First-principles data

compound & space group & system & experiment & theory & remark & result \\
\hline
Hf3TaO & Pm-3m & +3% uniaxial strain along [110] & - & r²SCAN+SOC & - & volume 17.7 Å³ per atom \\
BTaO$_4$ & F$\bar{4}$3m & - & - & SCAN & - & electron effective mass 0.65 electron masses \\
Ta$_4$Cu$_2$Ni & Cmmm & - & - & r²SCAN & - & density of states within about 0.4 eV of the Fermi level 0.854 states/eV per atom; highest zone-centre vibration of the computed cell 308.8 cm⁻¹; energy of mixing from Ta4Cu3 and Ta4Ni3 in the P6/mmm structure 17.57 meV/atom \\
Ti$_3$MoAl$_2$C$_2$ & P3m1 & - & - & HSE06 & - & computed band gap 0.00 eV \\
Ti3AgN & P63/mmc & - & - & r²SCAN & - & phonon-limited resistivity at 300 K 86.7 μΩ cm \\
Cu$_3$Sn$_4$ & C2/m & - & - & r²SCAN & - & elastic Debye temperature 230.2 K \\
Cd$_2$ZnHgTe$_4$ & Pm & - & - & LDA & - & hole mass (harmonic mean over directions) 0.091 m_e \\
NiAs-type palladium monotelluride & - & (10$\bar{1}$0) in-plane biaxial strain of -2.4% & unstrained PdTe (NiAs type, P63/mmc): band gap = 0 eV (a metal, no gap) & PBEsol+DMFT & - & computed band gap 0.00 eV \\
CaPtGeSi2 & I4mm & on the lattice of CaNiGeSi2 & - & PBEsol & without LO-TO splitting & highest zone-center phonon 406 cm⁻¹ \\
Mg2Cd2ZnSe5 & I-4m2 & - & - & LDA & - & volume 25.3 Å³ per atom \\
Ag$_3$Cu & P4/mmm & - & - & PET-OMAD-S (machine-learned potential) & - & bulk modulus 120 GPa \\
LiTiPtAl & F$\bar{4}$3m & - & - & PBEsol+DMFT & - & largest lasting moment of a d shell in the paramagnet 0.000 μB; largest instantaneous moment of a d shell 1.625 μB \\
ordered Ca$_2$Si$_{0.5}$Ge$_{0.5}$ & R$\bar{3}$m & - & - & LDA & - & volume 28.6 Å³ per atom \\
YPtSn & P6$_3$mc & - & - & r²SCAN & - & lowest optical phonon at the zone centre (negative if imaginary) 58.33 cm⁻¹ \\
Ti$_3$In$_3$Al$_2$ & P$\bar{6}$2m & - & - & PBEsol & - & formation energy -0.24 eV per atom \\
ordered Mg$_{0.75}$Zn$_{0.25}$S & P4/mmm & - & - & AM05 & - & formation energy -1.20 eV per atom \\
MoRh & P2/m & - & - & optB88-vdW & doubtful: it includes the strain energy of another functional's geometry & formation energy -0.20 eV per atom \\
ordered In$_{0.25}$Al$_{0.75}$P & Amm2 & - & - & HSE06 & - & computed smallest direct gap 2.185 eV \\
ZrAgGa & F-43m & - & - & r²SCAN & doubtful: the gap is so narrow that the bands may be inverted & electron effective mass 0.13 electron masses \\
AgPd$_2$Sn & P4/mmm & - & - & WC & - & density of states within about 0.4 eV of the Fermi level 0.446 states/eV per atom \\
SrNiBr$_6$ & R$\bar{3}$m & - & - & r²SCAN & - & density 4.261 g/cm³; mean distance to the nearest neighbour 2.495 Å; lattice constant a 10.58 Å; lattice constant c 7.547 Å; mean distance from the Sr site to its 14 nearest neighbours 3.642 Å \\
SrSF & C2/m & - & - & HSEsol+SOC & - & computed smallest direct gap 4.043 eV; hole mass (harmonic mean over directions) 1.590 m_e; shear modulus (Hill average) 29.10 GPa; Young's modulus (Hill average) 73.63 GPa; Poisson's ratio (Hill average) 0.265; longitudinal speed of sound in a polycrystal 4.737 km/s \\
D0a TiCu$_3$ & - & - & - & LDA & - & density of states within about 0.2 eV of the Fermi level 0.656 states/eV per atom \\
AgAuCuVTe$_4$ & P222 & - & - & PBEsol & - & computed band gap 0.34 eV \\